{"formula": "VCo7", "sg": "Fm-3m", "xc": "LDA (VWN)", "remark": "doubtful", "density of states N(E) averaged over approximately EF ± 0.4 eV [states/eV per atom]": 1.332, "spin polarization near EF [%]": -35.09, "maximum local spin moment [Bohr magnetons]": 1.608}
{"formula": "LuPdSn", "sg": "P31m, trigonal", "case": "neutral palladium vacancy (next to 3 Lu and 6 Sn), 27-atom cell, from the pure elements", "xc": "DFT-PBEsol", "E_form [eV]": 1.94}
{"formula": "AgIn5", "sg": "P4/mmm", "case": "Cd substituting for In (site 3 of 3), 1 in 20", "xc": "DFT (r2SCAN)", "density of states N(E) averaged over approximately EF ± 0.4 eV [states/eV per atom]": 0.416}
{"formula": "Sr3NiAl3Ge2", "sg": "P31m", "xc": "DFT-PBEsol", "density of states N(E) averaged over approximately EF ± 0.4 eV [states/eV per atom]": 0.450}
{"formula": "Al2TeSe4", "sg": "I4/m, tetragonal", "case": "neutral selenium-on-tellurium antisite, 28-atom cell, from the pure elements", "xc": "DFT (r2SCAN)", "E_form [eV]": 0.48}
{"formula": "In2GaAl3N6", "sg": "Pm", "case": "neutral In vacancy (site 2 of 2), 24-atom cell", "xc": "DFT-PBEsol", "cell spin magnetic moment [Bohr magnetons]": 3, "maximum local spin moment [Bohr magnetons]": 0.576}
{"formula": "W4Mo3", "sg": "C2/m, monoclinic", "case": "neutral tungsten vacancy (next to 4 Mo and 4 W), 28-atom cell, Mo-rich", "xc": "DFT (r2SCAN)", "E_form [eV]": 3.46}
{"formula": "NiTi2O5", "sg": "Cmcm, orthorhombic", "xc": "hybrid DFT (HSE06)", "calculated max. energy gap near EF [eV]": 3.118, "calculated gap between the highest occupied and lowest unoccupied levels [eV]": 3.118, "maximum local spin moment [Bohr magnetons]": 1.725}
{"formula": "Sc3Ir2Cu (100)", "sg": "Cmmm, orthorhombic", "case": "4.6 Å film", "xc": "DFT (r2SCAN)", "density of states N(E) averaged over approximately EF ± 0.2 eV [states/eV per atom]": 0.796}
{"formula": "BaSrZrMnO6", "sg": "F-43m, cubic", "xc": "TASK", "remark": "not the ground state", "maximum local spin moment [Bohr magnetons]": 3.017}
{"formula": "Al2Ge2O7", "sg": "P21/m, monoclinic", "case": "neutral aluminum-on-germanium antisite (site 1 of 2), 44-atom cell, from the pure elements", "xc": "DFT (r2SCAN)", "E_form [eV]": -1.94}
{"formula": "Hf6MnSn2", "sg": "P-62m", "xc": "r²SCAN+rVV10", "density of states N(E) averaged over approximately EF ± 0.4 eV [states/eV per atom]": 0.794}
{"formula": "BaZn2Ga6", "sg": "P4/mmm", "case": "Ge substituting for Ga (10-fold site), 1 in 24", "xc": "DFT-PBEsol", "ΔE_sub [eV]": 0.27}
{"formula": "K3InBr4", "sg": "I4/mmm", "case": "(100) surface, 13.1 Å film", "xc": "HSE03", "electron affinity [eV]": 1.57}
{"formula": "LaIrAl3 (100)", "sg": "I4mm, tetragonal", "case": "8.6 Å film", "xc": "DFT-PBEsol", "specific surface energy [J m⁻²]": 1.43}
{"formula": "La2Pt3HfGe4", "sg": "C222", "case": "Sb substituting for Ge (site 1 of 3), 1 in 12", "xc": "DFT-PBEsol", "ΔE_sub [eV]": 0.64}